1. RbK3N4F2 (Cm): r²SCAN density of states within about 0.4 eV of the Fermi level 0.386 states/eV per atom, highest zone-centre vibration of the computed cell 1942 cm⁻¹, energy of mixing from K2N2F and Rb2N2F in the C2/m structure 3.526 meV/atom
2. Zn<sub>2</sub>Al (Cmcm): HSE06 density of states within about 0.4 eV of the Fermi level 0.230 states/eV per atom